{"compound": "β-AlAgO2", "system": "substitutional Rh on the Ag site, sublattice concentration 1/8", "method": "r2SCAN", "cell parameter a [angstrom]": 5.356, "lattice parameter b [angstrom]": 7.003, "lattice constant c [angstrom]": 5.398, "average of the 4 shortest interatomic distances from the doping site [angstrom]": 2.359, "change in average atomic volume [%]": -0.606}
{"compound": "AlCuPt2", "space_group": "P4/mmm", "system": "substitutional Sn on the Cu site, sublattice concentration 1/8", "method": "r2SCAN", "cell parameter a [angstrom]": 3.983, "lattice constant c [angstrom]": 3.547, "average of the 12 shortest interatomic distances from the doping site [angstrom]": 2.790, "change in average atomic volume [%]": 2.321}
{"compound": "Ni24CrGe11", "space_group": "P-62m", "method": "r2SCAN", "cell parameter a [angstrom]": 6.909, "lattice constant c [angstrom]": 10.04}
{"compound": "Zr3O", "space_group": "P6_322", "system": "substitutional Co on the Zr site, sublattice concentration 1/18", "method": "r2SCAN", "cell parameter a [angstrom]": 5.650, "lattice constant c [angstrom]": 5.164, "average of the 2 shortest interatomic distances from the doping site [angstrom]": 2.647, "change in average atomic volume [%]": -0.867}
{"compound": "Co3PtAl4", "space_group": "P4/mmm", "system": "Ni substituting for Co (site 3 of 3), 1 in 12", "method": "r2SCAN", "cell parameter a [angstrom]": 3.976, "lattice constant c [angstrom]": 6.130, "average of the 8 shortest interatomic distances from the doping site [angstrom]": 2.468, "change in average atomic volume [%]": 0.266}
{"compound": "ordered In0.375Al0.625P0.125As0.875", "space_group": "Cm", "method": "r2SCAN", "cell parameter a [angstrom]": 7.110, "lattice parameter b [angstrom]": 4.104, "lattice constant c [angstrom]": 27.05}
{"compound": "Au3Y2La3", "system": "thin (001)-oriented layer, thickness ≈ 11 Å, indices referred to the ordered cell", "method": "PBEsol", "cell parameter a [angstrom]": 3.702, "lattice parameter b [angstrom]": 5.322, "avg. NN distance rNN [angstrom]": 2.974, "height difference Δz between the highest and lowest atoms [angstrom]": 9.840}
{"compound": "ZrTe", "space_group": "P-6m2", "system": "Na substituting for Zr, 6.25% Na", "method": "r2SCAN", "cell parameter a [angstrom]": 3.833, "lattice constant c [angstrom]": 3.867, "average of the 6 shortest interatomic distances from the doping site [angstrom]": 2.979, "change in average atomic volume [%]": 1.336}
{"compound": "Sn4Ga2Mn6Y", "space_group": "P6/mmm", "method": "PBEsol", "cell parameter a [angstrom]": 5.274, "lattice constant c [angstrom]": 8.652}
{"compound": "Cu2CdGeS2Te2", "space_group": "C2", "method": "r2SCAN", "cell parameter a [angstrom]": 12.50, "lattice parameter b [angstrom]": 5.834, "lattice constant c [angstrom]": 5.841}
{"compound": "ordered Al0.75Ga0.25Te0.5Se0.5", "space_group": "Cm", "method": "HSE06+D3", "cell parameter a [angstrom]": 6.774, "lattice parameter b [angstrom]": 3.914, "lattice constant c [angstrom]": 17.22, "density [g/cm3]": 4.137, "avg. NN distance rNN [angstrom]": 2.543, "Al–neighbour distance averaged over the 4 closest atoms [angstrom]": 2.569}
{"compound": "wolframite TaInO4", "system": "substitutional Lu on the Ta site, sublattice concentration 1/4", "method": "HSE06", "cell parameter a [angstrom]": 4.811, "lattice parameter b [angstrom]": 5.899, "lattice constant c [angstrom]": 5.303, "average of the 6 shortest interatomic distances from the doping site [angstrom]": 2.180, "change in average atomic volume [%]": 3.974}
{"compound": "La2GaSi3", "space_group": "Fmmm", "system": "K substituting for La (next to 4 Ga and 8 Si), 25% K", "method": "r2SCAN", "cell parameter a [angstrom]": 8.188, "lattice parameter b [angstrom]": 9.177, "lattice constant c [angstrom]": 14.36, "average of the 12 shortest interatomic distances from the doping site [angstrom]": 3.320, "change in average atomic volume [%]": 1.690}
{"compound": "Ba2Pt5Si", "space_group": "I4mm", "system": "As substituting for Si, 1 in 4", "method": "r2SCAN", "cell parameter a [angstrom]": 5.862, "lattice constant c [angstrom]": 10.66, "average of the 5 shortest interatomic distances from the doping site [angstrom]": 2.439, "change in average atomic volume [%]": 0.572}
{"compound": "ordered Mg0.25Cd0.5Hg0.25Se", "space_group": "I-42m", "system": "substitutional Ga on the Hg site, sublattice concentration 1/5", "method": "r2SCAN", "cell parameter a [angstrom]": 6.079, "lattice constant c [angstrom]": 12.23}
{"compound": "Sc2SbS", "space_group": "R3m", "method": "r2SCAN", "cell parameter a [angstrom]": 3.821, "lattice constant c [angstrom]": 20.30}
{"compound": "RuFr2F6", "space_group": "P-3m1", "method": "r2SCAN", "cell parameter a [angstrom]": 6.353, "lattice constant c [angstrom]": 5.090}
{"compound": "W3HfN2", "space_group": "P4mm", "system": "substitutional Bi on the W site (site 3 of 3), 4.17% Bi-doped", "method": "r2SCAN", "cell parameter a [angstrom]": 3.137, "lattice constant c [angstrom]": 7.827, "change in average atomic volume [%]": 2.121}
{"compound": "Y2MgCa", "space_group": "P4mm", "system": "substitutional W on the Ca site, sublattice concentration 1/8", "method": "r2SCAN", "cell parameter a [angstrom]": 3.588, "lattice constant c [angstrom]": 9.672, "average of the 12 shortest interatomic distances from the doping site [angstrom]": 3.357, "change in average atomic volume [%]": -4.651}
{"compound": "WCaO4", "space_group": "C2/c", "system": "substitutional Sb on the W site, sublattice concentration 1/4", "method": "r2SCAN", "remark": "doubtful", "cell parameter a [angstrom]": 7.388, "lattice parameter b [angstrom]": 11.22, "lattice constant c [angstrom]": 5.222, "change in average atomic volume [%]": -0.253}
{"compound": "LuPdSn", "space_group": "P31m", "system": "Hf substituting for Lu, 1 in 9", "method": "r2SCAN", "cell parameter a [angstrom]": 7.471, "lattice constant c [angstrom]": 3.844, "average of the 11 shortest interatomic distances from the doping site [angstrom]": 3.049, "change in average atomic volume [%]": -0.874}
{"compound": "ZrBaO3", "space_group": "Imma", "method": "PBEsol", "cell parameter a [angstrom]": 5.905, "lattice parameter b [angstrom]": 8.342, "lattice constant c [angstrom]": 5.918}
{"compound": "SnSiTe3", "space_group": "P-1", "system": "substitutional Sb on the Sn site, sublattice concentration 1/6", "method": "r2SCAN", "cell parameter a [angstrom]": 4.202, "lattice parameter b [angstrom]": 7.984, "lattice constant c [angstrom]": 10.87, "average of the 6 shortest interatomic distances from the doping site [angstrom]": 3.241, "change in average atomic volume [%]": 0.538}
{"compound": "Nb2PdTe6", "space_group": "C2/m", "method": "r2SCAN+D3(BJ)", "cell parameter a [angstrom]": 13.66, "lattice parameter b [angstrom]": 3.572, "lattice constant c [angstrom]": 11.22, "density [g/cm3]": 7.205, "avg. NN distance rNN [angstrom]": 2.715, "interaxial angle β in the conventional cell [degrees]": 117.1}
{"compound": "V4Ru3Co", "space_group": "P4/mmm", "method": "r2SCAN", "cell parameter a [angstrom]": 2.986, "lattice constant c [angstrom]": 11.74, "density [g/cm3]": 8.976, "avg. NN distance rNN [angstrom]": 2.561, "smallest interatomic separation [angstrom]": 2.512}
{"compound": "FeSr2O3F", "space_group": "I4mm", "method": "HSE06", "cell parameter a [angstrom]": 3.873, "lattice constant c [angstrom]": 12.98}
{"compound": "Rh5FeTi2B2", "space_group": "P4/mbm", "system": "substitutional Cu on the Rh site (14-fold site), sublattice concentration 1/20", "method": "r2SCAN", "cell parameter a [angstrom]": 9.104, "lattice constant c [angstrom]": 3.014, "average of the 2 shortest interatomic distances from the doping site [angstrom]": 2.146, "change in average atomic volume [%]": -0.373}
{"compound": "SnPd2Se3", "space_group": "P-3", "method": "r2SCAN", "cell parameter a [angstrom]": 7.588, "lattice constant c [angstrom]": 5.111}
{"compound": "MoAlZrN3", "space_group": "I4mm", "method": "r2SCAN", "cell parameter a [angstrom]": 3.061, "lattice constant c [angstrom]": 13.14, "density [g/cm3]": 6.910, "avg. NN distance rNN [angstrom]": 2.064, "smallest interatomic separation [angstrom]": 1.930}
{"compound": "Al7P2As5", "space_group": "Imm2", "system": "Sb substituting for As (site 3 of 3), 1 in 10", "method": "r2SCAN", "cell parameter a [angstrom]": 3.998, "lattice parameter b [angstrom]": 28.01, "lattice constant c [angstrom]": 5.650, "average of the 4 shortest interatomic distances from the doping site [angstrom]": 2.607, "change in average atomic volume [%]": 1.847}
{"compound": "GaBAs2", "space_group": "P3m1", "method": "HSE06", "cell parameter a [angstrom]": 3.670, "lattice constant c [angstrom]": 6.184, "density [g/cm3]": 5.304, "avg. NN distance rNN [angstrom]": 2.182, "smallest interatomic separation [angstrom]": 2.082}
{"compound": "Ga6FeY2", "space_group": "Fm-3m", "method": "PBEsol", "cell parameter a [angstrom]": 8.564, "density [g/cm3]": 6.894, "avg. NN distance rNN [angstrom]": 2.529, "smallest interatomic separation [angstrom]": 2.383}